Simulation summary

gaseous NbMe2⁻, quintet, anion of: dimethylniobium by r2SCAN-D4//ωB97X-D3(BJ) (remark: a ground state's spin is unsure) => electronic energy of the triplet relative to the quintet 0.35 eV
gaseous Mo(allyl)(CO)⁺, quintet, cation of: (allyl)(carbonyl)molybdenum by ωB97M-V//ωB97X-D3(BJ) (remark: a ground state's spin is unsure) => electronic energy of the triplet relative to the quintet 0.12 eV
gaseous CoCl2(PH3)⁺, quintet, cation of: dichloro(phosphine)cobalt by ωB97M-V//ωB97X-D3(BJ) (remark: a ground state's spin is unsure) => electronic energy of the triplet relative to the quintet -0.07 eV
gaseous IrCl2⁺, quintet, cation of: iridium dichloride by r2SCAN-D4//ωB97X-D3(BJ) => electronic energy of the triplet relative to the quintet 0.32 eV
gaseous VCl2⁻, quintet, anion of: vanadium dichloride by PBE0-D3(BJ)//ωB97X-D3(BJ) => electronic energy of the triplet relative to the quintet 0.63 eV
gaseous V(NMe2)2⁻, quintet, anion of: bis(dimethylamido)vanadium by B2GP-PLYP-D3(BJ)//ωB97X-D3(BJ) (remark: the triplet is spin-contaminated, so the true gap may differ much; a ground state's spin is unsure) => electronic energy of the triplet relative to the quintet 0.14 eV
gaseous VCp, name: (cyclopentadienyl)vanadium by B2GP-PLYP-D3(BJ)//ωB97X-D3(BJ) (remark: the triplet is spin-contaminated, so the true gap may differ much) => electronic energy of the triplet relative to the quintet 0.32 eV
gaseous CoCl2(NH3)⁺, quintet, cation of: amminedichlorocobalt by PBE0-D3(BJ)//ωB97X-D3(BJ) (remark: the triplet is spin-contaminated, so the true gap may differ much) => electronic energy of the triplet relative to the quintet 0.59 eV
gaseous OsBr3⁻, quintet, anion of: osmium tribromide by PBE0-D3(BJ)//ωB97X-D3(BJ) => electronic energy of the triplet relative to the quintet 0.57 eV
gaseous Nb(NMe2), name: (dimethylamido)niobium by B2GP-PLYP-D3(BJ)//ωB97X-D3(BJ) (remark: the triplet is spin-contaminated, so the true gap may differ much) => electronic energy of the triplet relative to the quintet 0.40 eV
gaseous CoS2⁺, quintet, rearranged, cation of: cobalt disulfide by PBE0-D3(BJ)//ωB97X-D3(BJ) (remark: the triplet is spin-contaminated, so the true gap may differ much; a ground state's spin is unsure) => electronic energy of the triplet relative to the quintet 0.08 eV
gaseous MoMe3⁻, quintet, anion of: trimethylmolybdenum by ωB97M-V//ωB97X-D3(BJ) (remark: the triplet is spin-contaminated, so the true gap may differ much; a ground state's spin is unsure) => electronic energy of the triplet relative to the quintet 0.12 eV
gaseous V(NEtMe), name: (ethylmethylamido)vanadium by PBE0-D3(BJ)//ωB97X-D3(BJ) (remark: the triplet is spin-contaminated, so the true gap may differ much) => electronic energy of the triplet relative to the quintet 0.68 eV
gaseous Nb(NH2), name: amidoniobium by B2GP-PLYP-D3(BJ)//ωB97X-D3(BJ) (remark: the triplet is spin-contaminated, so the true gap may differ much) => electronic energy of the triplet relative to the quintet 0.43 eV
gaseous Fe(allyl)⁻, quintet, anion of: (allyl)iron by ωB97M-V//ωB97X-D3(BJ) (remark: the triplet is spin-contaminated, so the true gap may differ much) => electronic energy of the triplet relative to the quintet 0.30 eV
gaseous CoClBr⁺, quintet, cation of: bromochlorocobalt by r2SCAN-D4//ωB97X-D3(BJ) (remark: the triplet is spin-contaminated, so the true gap may differ much) => electronic energy of the triplet relative to the quintet 0.98 eV